Computed values

A neutral Te-on-Pb antisite (site 2 of 3) in Pb5SnTe6 [P2/m] (24-atom cell, from the pure elements) was studied in LDA (remark: doubtful: it includes the strain energy of another functional's geometry), where its formation energy equals 1.69 eV. Within r2SCAN, a neutral Na interstitial (Na_i) in NaTi5Se8 [C2/m] (28-atom cell, from the pure elements) is found to have a formation energy of -0.50 eV. Neutral antisite Bi on the I sublattice (Bi_I) in a sheet of Bi2O2BrI (24-atom cell, from the pure elements) was studied in SOGGA (remark: doubtful: it includes the strain energy of another functional's geometry), where its formation energy equals 3.34 eV. A neutral missing Ca atom (v_Ca) in β-CaB2H8 [P42/m] (44-atom cell, from the pure elements) was studied in LDA (remark: doubtful: it includes the strain energy of another functional's geometry), where its formation energy equals 9.19 eV. Within r²SCAN+rVV10, neutral antisite S on the Pd sublattice (S_Pd) in VPdS2 [P-6m2] (36-atom cell, from the pure elements) is found to have a formation energy of 0.64 eV. Within PBEsol, a neutral missing Hg atom (v_Hg) (next to 4 Se) in HgZn3S2Se2 [P3m1] (48-atom cell, from the pure elements) is found to have a formation energy of 1.21 eV. A neutral missing Ga atom (v_Ga) (4-fold site) in Ca2ZnGa3Al4 [P-4m2] (30-atom cell, from the pure elements) was studied in HSE06 (remark: doubtful: it includes the strain energy of another functional's geometry), where its formation energy equals 1.01 eV. A neutral N interstitial (N_i) in RhPt4Al5 [P4/m] (30-atom cell, from the pure elements) was studied in PET-OMAD-S (machine-learned potential) (remark: doubtful: it relaxed to a cell whose proportions differ from the given one's by over 8%), where its formation energy equals 0.86 eV. Within SCAN+rVV10, a neutral missing La atom (v_La) (next to 3 Rh) in La8Rh3Co [R-3m] (24-atom cell, from the pure elements) (remark: doubtful: it includes the strain energy of another functional's geometry) is found to have a formation energy of 2.52 eV. Within PET-MAD-S 1.6 (machine-learned potential), a neutral missing Ca atom (v_Ca) (site 1 of 3) in SrCa3Mg4 [P4/mmm] (32-atom cell, from the pure elements) is found to have a formation energy of 1.54 eV. A neutral He interstitial (He_i) in IrPt3Sb8 [R-3] (24-atom cell, from the pure elements) was studied in AM05 (remark: doubtful: it includes the strain energy of another functional's geometry), where its formation energy equals 1.97 eV. Neutral antisite Sc on the Pt sublattice (Sc_Pt) (next to 1 Al, 5 Ga and 3 Sc) in Sc2Pt2Ga3Al [Cm] (32-atom cell, from the pure elements) was studied in r2SCAN, where its formation energy equals 3.65 eV. Within r2SCAN, a neutral missing Al atom (v_Al) (site 1 of 3) in Ti3CuAl2 [P2/m] (24-atom cell, from the pure elements) is found to have a formation energy of 3.04 eV. Within r²SCAN+SOC, a neutral Ag interstitial in Sr2AgCu3P4 [P-4m2] (30-atom cell, from the pure elements) (remark: doubtful: it includes the strain energy of another functional's geometry) is found to have a formation energy of 2.07 eV. Within r2SCAN, a neutral La interstitial in La9In3N2 [P-3m1] (28-atom cell, from the pure elements) is found to have a formation energy of 2.64 eV. Neutral antisite Hf on the Nb sublattice (Hf_Nb) in Hf2NbAg [P4/mmm] (32-atom cell, from the pure elements) was studied in PBEsol, where its formation energy equals 0.31 eV. A neutral missing Y atom (v_Y) in YRuGa [P-6m2] (36-atom cell, from the pure elements) was studied in PBEsol, where its formation energy equals 3.69 eV. Within r²SCAN+SOC, a neutral missing Hf atom (v_Hf) in HfTi2Ge2 [P4/mbm] (30-atom cell, from the pure elements) is found to have a formation energy of 3.13 eV. Within LDA, a neutral Sb vacancy (site 1 of 4) in In6AlSb7 [Imm2] (28-atom cell, from the pure elements) (remark: doubtful: it includes the strain energy of another functional's geometry) is found to have a formation energy of 2.64 eV. A neutral C interstitial (C_i) in Ca2AgAl7 [P4mm] (40-atom cell, from the pure elements) was studied in r2SCAN, where its formation energy equals 2.28 eV. Within HSE06, a neutral missing O atom (v_O) (site 1 of 3) in FeSO4 [Pmn21] (24-atom cell, from the pure elements) (remark: not the ground state) is found to have a formation energy of 2.61 eV. Within PBEsol, a neutral C interstitial (C_i) in Hf2AsP [R3m] (52-atom cell, from the pure elements) is found to have a formation energy of 2.93 eV. Within HSE06, a neutral Mn interstitial (Mn_i) in LaMn4Al8 [I4/mmm] (26-atom cell, from the pure elements) (remark: not the ground state; doubtful: it includes the strain energy of another functional's geometry) is found to have a formation energy of 4.09 eV. A neutral missing Zn atom (v_Zn) (site 2 of 3) in Mg2Zn5Te7 [Imm2] (28-atom cell, from the pure elements) was studied in r²SCAN+rVV10 (remark: doubtful: it includes the strain energy of another functional's geometry), where its formation energy equals 2.84 eV. Within HSE06, neutral antisite Cd on the Ca sublattice (Cd_Ca) in CaH2CdO2Cl2 [P3m1] (32-atom cell, from the pure elements) is found to have a formation energy of 4.14 eV. A neutral missing Au atom (v_Au) in AuGeAs2 [I-42d] (32-atom cell, from the pure elements) was studied in r²SCAN+rVV10, where its formation energy equals 0.98 eV. Within MACE-MPA-0 (machine-learned potential), a neutral H interstitial (H_i) in filled beta-Mn-type Mo3Ni2N (24-atom cell, from the pure elements) is found to have a formation energy of 0.09 eV. Within SevenNet-l3i5 (machine-learned potential), a neutral C interstitial (C_i) in V6PtAl [Pm-3] (32-atom cell, from the pure elements) is found to have a formation energy of 0.67 eV. A neutral missing Zn atom (v_Zn) in LiZnCl3 [C2/m] (30-atom cell, from the pure elements) was studied in HSE06+D3(BJ) (remark: doubtful: it includes the strain energy of another functional's geometry), where its formation energy equals 6.01 eV. A neutral missing In atom (v_In) in Sc3Pt4In [R-3m] (32-atom cell, from the pure elements) was studied in PBEsol (remark: doubtful), where its formation energy equals 2.14 eV. Within PBEsol, a neutral Se-on-Sn antisite (next to 4 S and 2 Se) in a sheet of Sn3S2Se4 (27-atom cell, from the pure elements) is found to have a formation energy of 1.86 eV. A neutral Na-on-Hg antisite in NaBaHgBi [F-43m] (32-atom cell, from the pure elements) was studied in AM05 (remark: doubtful: it includes the strain energy of another functional's geometry), where its formation energy equals 0.65 eV.